[SCAN] ScLiZnAl (F-43m): DOS within ~0.2 eV of E_F = 0.365 states/eV per atom, Fermi velocity averaged over the Fermi surface = 6.067 10⁵ m/s
[WC] WCo2 (Immm): DOS within ~0.2 eV of E_F = 1.290 states/eV per atom, Fermi velocity averaged over the Fermi surface = 2.543 10⁵ m/s, spin polarization ratio near the Fermi energy = -27.29 %, maximum atom-resolved spin moment = 0.440 μB
[LDA] Hf3In (Pm-3n): DOS within ~0.2 eV of E_F = 0.864 states/eV per atom
[r²SCAN+rVV10+SOC] Sr3Ga2SnSi (Imm2), +2.25% shear strain between [001] and [100]: DOS within ~0.2 eV of E_F = 0.277 states/eV per atom, energy difference ΔE with respect to the unstrained lattice = 1.414 meV/atom, τ = 0.701 GPa
[HSE06] Ba2TiNbO6 (Fm-3m): DOS within ~0.2 eV of E_F = 0.191 states/eV per atom
[HSEsol] ZrIn3 (I4/mmm), -1.2% biaxial strain in the (001) plane: DOS within ~0.2 eV of E_F = 0.275 states/eV per atom, Fermi velocity averaged over the Fermi surface = 7.982 10⁵ m/s, energy difference ΔE with respect to the unstrained lattice = 4.713 meV/atom, average in-plane normal stress (+ tensile, − compressive) = -2.751 GPa
[PBEsol+SOC] MnFeZn4 (P4/mmm): DOS within ~0.2 eV of E_F = 0.559 states/eV per atom, maximum atom-resolved spin moment = 2.975 μB, highest atom-resolved orbital moment m_L in absolute value = 0.068 μB
[PBEsol] BaPtTe6 (P-1) (remark: doubtful: this method may have relaxed the cell to another structure than the given one): DOS within ~0.2 eV of E_F = 0.415 states/eV per atom
[PBEsol] ZnIr2Sn2 (P-3m1): DOS within ~0.2 eV of E_F = 0.419 states/eV per atom, G_VRH = 55.86 GPa, Young's modulus E in the Hill approximation = 150.0 GPa, c11 = 217.6 GPa, c12 = 129.0 GPa, c13 = 116.4 GPa
[HISS] Ca3Al4Cd2 (P-62m) (remark: doubtful): DOS within ~0.2 eV of E_F = 0.324 states/eV per atom
[LDA] Ti (P6/mmm): DOS within ~0.2 eV of E_F = 1.051 states/eV per atom, Fermi velocity averaged over the Fermi surface = 2.223 10⁵ m/s
[r²SCAN+D3(BJ)] Ti2CuAl3 (R-3m), +2.25% biaxial strain in the (11-20) plane: DOS within ~0.2 eV of E_F = 0.468 states/eV per atom, spin polarization ratio near the Fermi energy = -42.43 %, maximum atom-resolved spin moment = 0.820 μB, energy difference ΔE with respect to the unstrained lattice = 13.70 meV/atom, average in-plane normal stress (+ tensile, − compressive) = 6.302 GPa